* PtBe [P4/mmm]: r2SCAN cell volume per atom 11.4 Å^3/atom